According to PBEsol, Mg2ZnCoF8 (#2) has a formation energy per atom of -2.75 eV per atom. At the PBEsol level, SrCaPd2Ga4Si2 (C2) shows a formation energy per atom of -0.61 eV per atom. According to PBEsol, CrFePd6 (#123) has a formation energy per atom of -0.06 eV per atom. At the r2SCAN+rVV10 level, LaPdPb (P-62m) shows a formation energy per atom of -0.87 eV per atom. According to PET-OMat-S (machine-learned potential), PdAl4Si (#166) has a formation energy per atom of -0.31 eV per atom. At the r2SCAN level, MgHfBi (#139) shows a formation energy per atom of -0.27 eV per atom. According to PBEsol, ZrTi2Pt3Si3 (#156) has a formation energy per atom of -1.00 eV per atom. According to PBEsol, Zr6Co3RuSn6 (#174) has a formation energy per atom of -0.50 eV per atom. According to PET-OMat-S (machine-learned potential), Co2AgAl (#187) has a formation energy per atom of 0.09 eV per atom. According to WC, Y4Ni2SiGe3 (#8) (remark: doubtful: it includes the strain energy of another functional's geometry) has a formation energy per atom of -0.89 eV per atom. According to HSE06, Be6CdHgS8 (F-43m) has a formation energy per atom of -0.89 eV per atom. According to r2SCAN, VFe2C (#33) (remark: doubtful) has a formation energy per atom of -0.07 eV per atom.